{"formula": "rocksalt lead(II) telluride", "measured": "band gap = 0.29 eV (NaCl type, at L)", "xc": "HSE06@PBE", "computed widest DOS gap near the Fermi level EF [eV]": 1.003, "computed gap between the highest occupied and lowest unoccupied levels [eV]": 1.003}